[r2SCAN ΔSCF on r2SCAN+rVV10 geometries] pristine W(110), N atom (bonded to 2 C and Hf, and to W of the surface) of intact adsorbed HfCp(NMe2)3, coverage 0.88 per nm² (remark: its lab check passed, but had no case like this; partly dissociated, with a bond stretched by over 18%): N 1s binding energy (referenced to the Fermi level, calibrated to one measured line) = 398.47 eV
[r2SCAN ΔSCF on r2SCAN+rVV10 geometries] bare cubic TaN(100), distorted, surface N atom (bonded to 4 Ta, and to Al of the adsorbate; 0.3 Å above the adsorbate-free surface's top heavy atom) beside intact adsorbed AlMe2(OiPr), coverage 0.65 per nm² (remark: its lab check passed, but had no case like this; the thin slab distorts; the surface is metastable, as it has a lower form; the slab is probably too thin, so it may be 0.4 eV off): N 1s binding energy (referenced to the Fermi level, calibrated to one measured line) = 397.71 eV, ΔBE(N 1s) vs. the substrate peak = -0.72 eV, initial-state N 1s chemical shift referenced to the substrate signal = -0.93 eV, final-state contribution to the N 1s core-level shift relative to the substrate peak = 0.21 eV
[RPBE ΔSCF on r2SCAN+rVV10 geometries] NH-terminated TiN(111) (1 ML of NH on the sites of the next N layer), surface N atom (bonded to 2 Ti; accepting an H bond from O; level with the adsorbate-free surface's top heavy atom) beside reacted O3 (split into HO2 (with H from the slab, on Ti) and O (on Ti)), coverage 1.08 per nm² (remark: its lab check passed, but had no case like this; an idealized termination; other products may be lower): N 1s binding energy (referenced to the Fermi level, calibrated to one measured line) = 395.34 eV, ΔBE(N 1s) vs. the substrate peak = -1.88 eV
[PBEsol ΔSCF on r2SCAN+rVV10 geometries] hydroxylated monoclinic HfO2(001), with 7.6 bridging OH per nm², N atom (in C11H24N3Zr; bonded to 2 C and Zr) of reacted ZrCp(NMe2)3 (turned into C11H24N3Zr (with H from the slab, on Hf and O)), coverage 0.95 per nm² (remark: its lab check passed, but had no case like this; other products may be lower): N 1s BE (vs. E_vac of the adsorbate-free surface, one-point calibration to experiment) = 402.76 eV
[r2SCAN ΔSCF on r2SCAN+rVV10 geometries] β-Si3N4(0001) with 6.0 Si-H and 6.0 NH per nm², surface N atom (bonded to 2 Si, and to O of the adsorbate; 0.3 Å above the adsorbate-free surface's top heavy atom) beside reacted O3 (split into OH (with H from the slab, on Si), O (on Si) and O (on N)), coverage 0.67 per nm² (remark: its lab check passed, but had no case like this; other products may be lower; less sure, as electrons probably drifted into a level that the hole pulls down): N 1s BE (vs. E_vac of the adsorbate-free surface, one-point calibration to experiment) = 404.01 eV, ΔBE(N 1s) vs. the substrate peak = 2.53 eV, final-state contribution to the N 1s core-level shift relative to the substrate peak = -0.53 eV
[PBEsol ΔSCF on r2SCAN+rVV10 geometries] OH-terminated α-cristobalite SiO2(101) bearing 4.9 single Si–OH groups per square nanometer, N atom (in C8H24N4O3Ta; bonded to 2 C and Ta; accepting an H bond from O; N-C 1.43 to 1.47 Å, N-Ta 2.17 Å; one of 3 alike) of the adsorbed product of the step O-Ta(NMe2)4* + O3 → O-Ta(NMe2)3(NMeCH2-OOOH)* (earlier: Ta(NMe2)5 binds at O-H and loses NMe2 as HNMe2), coverage 0.61 per nm² (remark: its lab check passed, but had no case like this; the product may have lower forms): N 1s BE (vs. E_vac of the adsorbate-free surface, one-point calibration to experiment) = 403.59 eV
[HSE06 ΔSCF on r2SCAN+rVV10 geometries] hydroxylated monoclinic ZrO2(-111), with 4.5 bridging OH per nm², N atom (bonded to 2 C, and to Zr of the surface) of intact adsorbed imidazole, coverage 0.75 per nm² (remark: its lab check passed, but had no case like this): N 1s BE (vs. E_vac of the adsorbate-free surface, one-point calibration to experiment) = 404.43 eV
[PBEsol ΔSCF on r2SCAN+rVV10 geometries] pristine AlN (10-10) facet, surface N atom (bonded to 3 Al, and to Mo of the adsorbate; level with the adsorbate-free surface's top heavy atom) beside reacted MoF6 (split into F4Mo (on Al and N) and 2 × F (on Al)), coverage 1.08 per nm² (remark: its lab check passed, but had no case like this; other products may be lower; less sure, as electrons probably drifted into a level that the hole pulls down): N 1s BE (vs. E_vac of the adsorbate-free surface, one-point calibration to experiment) = 402.28 eV, ΔBE(N 1s) vs. the substrate peak = 0.93 eV
[PBEsol ΔSCF on r2SCAN+rVV10 geometries] pristine Cu(100), N atom (in FN; bonded to F, and to 4 Cu of the surface) of reacted NF3 (split into FN (on Cu) and 2 × F (on Cu)), coverage 0.99 per nm² (remark: its lab check passed, but had no case like this; other products may be lower): N 1s binding energy (referenced to the Fermi level, calibrated to one measured line) = 398.62 eV
[PBEsol ΔSCF on r2SCAN+rVV10 geometries] hydroxylated alpha-phase Al2O3 (0001) with 15.3 × 10¹⁴ bridging OH groups per cm², N atom (in a molecule with no bond to the surface; bonded to H, C and N; donating an H bond to O) of intact adsorbed 1,2,4-triazole, coverage 0.73 per nm²: N 1s BE (vs. E_vac of the adsorbate-free surface, one-point calibration to experiment) = 405.49 eV
[RPBE ΔSCF on r2SCAN+rVV10 geometries] Ir(111)-(2×2) with 0.25 ML of O in fcc sites, N atom (bonded to 2 H and C, and to Ir of the surface; donating 2 H bonds to O) of intact adsorbed tBuNH2, coverage 0.98 per nm² (remark: its lab check passed, but had no case like this): N 1s binding energy (referenced to the Fermi level, calibrated to one measured line) = 399.34 eV
[r2SCAN ΔSCF on r2SCAN+rVV10 geometries] (OH + H)/Ge(100)-(2×1) (one pair per dimer, all OH on one side of the row), N atom (in C11H24HfN3; bonded to H, 2 C and Hf; donating an H bond to O) of reacted HfCp(NMe2)3 (turned into C11H24HfN3 (with H from the slab, on O)), coverage 0.78 per nm² (remark: its lab check passed, but had no case like this; other products may be lower): N 1s BE (vs. E_vac of the adsorbate-free surface, one-point calibration to experiment) = 404.26 eV